Simulation summary

| Formula | Symmetry | Case | Functional | Remark | Result |
|---|---|---|---|---|---|
| InAl3P4 | P-43m | Ti on In's site, an ordered alloy | HSE06 | this method missed its lab check | highest stable charge 1 e; lowest stable charge -1 e |
| ordered In0.5Al0.5P | P-4m2 | Cu_{i} | HSE06 | a lower state may be missing; this method missed its lab check | highest stable charge 1 e; lowest stable charge 0.00 e |
| ordered Mg0.5Zn0.5O | Pmc2_1 | Mn_{Mg}, atomically ordered alloy | HSE06 | this method missed its lab check | highest stable charge 2 e; lowest stable charge 0.00 e |
| antimonselite (Sb2Se3) | - | As_{Se}, 4c Wyckoff site, 5 Sb neighbors, mean distance 3.00 Å | HSE06 | a further charge may be stable; not checked against measurements | highest stable charge 5 e; lowest stable charge -1 e |
| 2H-MoSe2 | P6_3/mmc | K_{Mo} | r²SCAN+rVV10 with HSE06 band edges | a further charge may be stable | highest stable charge 1 e; lowest stable charge -2 e |
| vacancy of Mo beside O on Te's site in free-standing monolayer 2H-MoTe2 | - | - | dielectric-dependent range-separated hybrid r²SCAN | a charge is only barely stable | highest stable charge 1 e; lowest stable charge -2 e |
| ordered Ga0.875Al0.125As | F-43m | F_{i}, atomically ordered alloy | HSE06 | a lower state may be missing; this method missed its lab check | highest stable charge 1 e; lowest stable charge -1 e |
| ordered Mg0.5Zn0.5Se | P-4m2 | Sn_{Zn}, atomically ordered alloy | r²SCAN+rVV10 with HSE06 band edges | - | highest stable charge 2 e; lowest stable charge 0.00 e |
| CaF2 | Fm-3m | Re_{Ca} | DD-RSH-CAM | a further charge may be stable; the carriers may be the host's own; a charge may not be stable | highest stable charge 4 e |
| ordered In0.25Al0.75As | P-43m | Cu_{In}, atomically ordered alloy | HSE06 | this method missed its lab check | highest stable charge 0.00 e; lowest stable charge -2 e |
| MgAl2O4 spinel | Fd-3m | Rh on Mg's site | r²SCAN with HSE06 band edges | a further charge may be stable | highest stable charge 3 e; lowest stable charge -3 e |
| rhombohedral Bi2Te3 | R-3m | interstitial Mg | DD-RSH-CAM | a further charge may be stable; a lower state may be missing; this method missed its lab check | highest stable charge 2 e; lowest stable charge 0.00 e |
| hexagonal La2O3 | P-3m1 | Al on La's site | HSE06 | - | highest stable charge 3 e; lowest stable charge -1 e |
| ordered Sc0.125Al0.875N | Cm | Pb_{Al}, atomically ordered alloy, substitution at the 2a Wyckoff site, 4 neighbouring N atoms, average site–N distance 1.91 Å | r²SCAN with HSE06 band edges | this method missed its lab check | highest stable charge 1 e |
| hafnon (HfSiO4) | - | Re_{Hf} | DD-RSH-CAM | - | highest stable charge 3 e |
| zinc-blende ZnS | F-43m | B on Zn's site | DD-RSH-CAM | this method missed its lab check | highest stable charge 1 e; lowest stable charge -1 e |
| zinc-blende BP | F-43m | Se on P's site | r²SCAN with HSE06 band edges | a further charge may be stable; this method missed its lab check | highest stable charge 1 e; lowest stable charge 0.00 e |